Computed values

Q: What does r²SCAN give for Hf$_2$Pd$_2$Au [Cmcm, orthorhombic]?
A: The wavelength of the dip in R(λ) is 450 nm and the R$_{min}$ at the reflectivity dip is 36 %.

Q: What does r²SCAN give for La4CO2S [P2/m]?
A: The wavelength of the dip in R(λ) is 420 nm and the R$_{min}$ at the reflectivity dip is 15 %.

Q: What does r²SCAN give for HfIrZn [Cmcm, orthorhombic]?
A: The wavelength of the dip in R(λ) is 410 nm and the R$_{min}$ at the reflectivity dip is 39 %.

Task: estimate the r²SCAN+rVV10 result for Cu$_2$HgGeTe$_3$S [Cm, monoclinic].
Answer: wavelength of the dip in R(λ) 550 nm and R$_{min}$ at the reflectivity dip 32 %

Q: What does r²SCAN give for NdOs4Sb12 [Im-3]?
A: The wavelength of the dip in R(λ) is 610 nm and the R$_{min}$ at the reflectivity dip is 45 %.

Q: What does r²SCAN give for Sc$_3$Zr$_3$RhTe$_2$ [P$\bar{6}$2m, hexagonal]?
A: The wavelength of the dip in R(λ) is 480 nm and the R$_{min}$ at the reflectivity dip is 40 %.

Q: What does r²SCAN+rVV10 give for BiNiTe [P3m1, trigonal]?
A: The wavelength of the dip in R(λ) is 650 nm and the R$_{min}$ at the reflectivity dip is 59 %.

Q: What does r²SCAN+rVV10 give for Ba$_4$Pt$_2$Cl [R$\bar{3}$m, rhombohedral]?
A: The wavelength of the dip in R(λ) is 520 nm and the R$_{min}$ at the reflectivity dip is 13 %.

Task: estimate the r²SCAN result for Y$_2$AgIn [Fm$\bar{3}$m, cubic].
Answer: wavelength of the dip in R(λ) 400 nm and R$_{min}$ at the reflectivity dip 41 %

Q: What does r²SCAN give for RuCuZn [P4/nmm]?
A: The wavelength of the dip in R(λ) is 470 nm and the R$_{min}$ at the reflectivity dip is 61 %.

Q: What does r²SCAN give for ordered CaGa$_{0.5}$Al$_{1.5}$ [R$\bar{3}$m, rhombohedral]?
A: The wavelength of the dip in R(λ) is 520 nm and the R$_{min}$ at the reflectivity dip is 51 %.

Q: What does r²SCAN give for Mg$_4$AgIn$_5$ [P4/mmm, tetragonal]?
A: The wavelength of the dip in R(λ) is 480 nm and the R$_{min}$ at the reflectivity dip is 81 %.